Simulation summary

RbGaBr6 (space group P1) was studied in LDA, where its average volume per atom equals 33.9 Å³ per atom.

Within PET-OMat-S (machine-learned potential), AlIn₄PSb₄ (space group R3m) is found to have an elastic stiffness constant C44 of 17.96 GPa, a Poisson's ratio (Voigt–Reuss–Hill average) of 0.288, an empirical-model Hv of 3.110 GPa, an isotropic aggregate V_P of 3.711 km s⁻¹, a S-wave velocity of the polycrystalline material of 2.024 km s⁻¹ and an elastic Debye temperature θ_D of 209.2 K.

Within PET-MAD-S 1.6 (machine-learned potential), YLaSiSe (space group R3m) is found to have a frequency of the lowest Γ-point optical mode (negative values denote imaginary frequencies) of 95.64 cm^-1.

Within r²SCAN, NiTa₃ (space group Pm3̄n) is found to have a cell length a of 5.065 angstrom, a density of 15.38 g/cm^3 and an average nearest-neighbor distance ⟨d_NN⟩ of 2.607 angstrom.

Mo₃S₄SeTe (space group Cm) (under an applied pressure of 6 GPa) was studied in MGGAC, where its computed E_g equals 0.67 eV.

Within r²SCAN, Ru8Ga (space group I4/mmm) (on the lattice of Cu8Ga) is found to have a DOS near E_F (about ±0.2 eV) of 0.673 states/eV per atom.

Zn₂CdMgS₄ (space group Amm2) was studied in GGA-PBEsol, where its static relative permittivity equals 8.2.

Hf4Sb3AsBi4 (space group I4mm) was studied in GGA-PBEsol, where its DOS near E_F (about ±0.4 eV) equals 0.322 states/eV per atom, its highest Gamma-point phonon wavenumber of the calculated cell equals 176.6 cm^-1 and its energy relative to the composition-weighted average of HfAsBi and HfSbBi in their P4/nmm forms equals 18.93 meV atom⁻¹.

Zn₂CuCa (space group R3m) was studied in WC, where its DOS near E_F (about ±0.2 eV) equals 0.472 states/eV per atom and its avg. Fermi velocity v_F equals 6.987 10⁵ m/s.

Within MACE-MPA-0 (machine-learned potential), Ti₃VSi₂Ge₂ (space group Pmmm) is found to have a frequency of the lowest Γ-point optical mode (negative values denote imaginary frequencies) of -40.08 cm^-1.

Within PET-OMat-S (machine-learned potential), Zn₂AuPtSr₂Si₄ (space group C222) is found to have a formation energy of -0.52 eV per atom.

AlIn₄N₅ (space group R3m) was studied in r²SCAN, where its effective mass of electrons equals 0.05 m_0.

Within r²SCAN, MgPb₃Se₂Te₂ (space group R3m) (-1% (101̄0) biaxial strain) is found to have a frequency of the lowest Γ-point optical mode (negative values denote imaginary frequencies) of 36.04 cm^-1.

Cu₂RbCs₃P₂ (space group Pm) was studied in GGA-PBEsol, where its frequency of the lowest Γ-point optical mode (negative values denote imaginary frequencies) equals 38.13 cm^-1.

Zr₂S (space group P3̄m1) was studied in HSE12s, where its frequency of the lowest Γ-point optical mode (negative values denote imaginary frequencies) equals 134.9 cm^-1.

TiMoSe₄ (space group P6̄m2) was studied in rVV10, where its frequency of the lowest Γ-point optical mode (negative values denote imaginary frequencies) equals 20.98 cm^-1.